DFT results

Task: estimate the DFT-PBEsol result for the (010) surface of VMo4 (C2/m) (8.7 Å film).
Answer: near-Fermi-level density of states (DOS, window half-width ≈ 0.2 eV) 0.863 states/eV per atom

Q: What does DFT-r2SCAN give for Cs2AgCuBr6 (I4/mmm, no. 139)?
A: The a-axis lattice constant is 7.501 Å, the unit cell dimension c is 11.39 Å, the mass per unit volume is 4.750 g/cm^3, the mean nearest-neighbor separation is 2.706 Å and the mean shortest distance from Br to any other atom is 2.436 Å.